Calculated properties

With MACE-MPA-0 (machine-learned potential), we obtain for Pb3SnSe3Te (R3m) an E_form of -0.50 eV/atom. Calculations on intermetallic Ti₂IrAg (P4/mmm) with rMS-RPBEl yield an E_form of -0.40 eV/atom. With DFT (r2SCAN), we obtain for the yttrium bismuth sulfide YBiS₃ (P2₁/m) an E_form of -1.40 eV/atom. With DFT (PBEsol), we obtain for AlB₄N₃P₂ (Imm2) an E_form of -0.35 eV/atom.